When BaCdZnF6 [Cmc21] is calculated with r²SCAN, the total magnetic moment per atom is 0.00 Bohr magnetons per atom. When tetragonal ScCaGe [I4/mmm, no. 139] is calculated with r²SCAN, the total magnetic moment per atom is 0.00 Bohr magnetons per atom.